When hydroxylated anatase TiO2(001), with 4.7 terminal OH per nm², after adsorbing 4.7 HCl per nm² (1.28 nm² cell) is calculated with r2SCAN+rVV10 (remark: from a provisional projection), the ICOHP_avg,before of retained Ti–O back bonds for surface Ti that ends up bonded to 1 added Cl is -4.70 eV and the mean ICOHP of remaining titanium–oxygen back bonds after the modification at surface Ti attached to 1 added Cl is -4.23 eV.
We ran r2SCAN+rVV10 on a bixbyite In2O3(111) slab with 2.3 H adatoms per nm² on its originally bare surface (1.78 nm² cell) (remark: electrons probably enter the slab's conduction band, so it's sensitive to the cell and method; from a provisional projection) and found that its ICOHP_avg,before of retained In–O back bonds for surface In that ends up bonded to 1 added H is -3.87 eV and its mean ICOHP of remaining indium–oxygen back bonds after the modification at surface In attached to 1 added H is -2.93 eV.
When initially bare amorphous HfO2, after adsorbing 0.8 HBr per nm² (1.20 nm² cell) is calculated with r2SCAN+rVV10 (remark: from a provisional projection; one patch of a glass that a learned potential made), the ICOHP_avg,before of retained Hf–O back bonds for surface Hf that ends up bonded to 1 added Br is -5.54 eV and the mean ICOHP of remaining hafnium–oxygen back bonds after the modification at surface Hf attached to 1 added Br is -4.64 eV.
When a rearranged variant of OH/a-SiO2 after 1.4 Cl-for-OH substitutions per nm² (1.45 nm² cell) is calculated with r2SCAN+rVV10 (remark: from a provisional projection; one patch of a glass that a learned potential made), the ICOHP_avg,before of retained Si–O back bonds for surface Si that ends up bonded to 1 added Cl is -8.81 eV and the mean ICOHP of remaining silicon–oxygen back bonds after the modification at surface Si attached to 1 added Cl is -8.72 eV.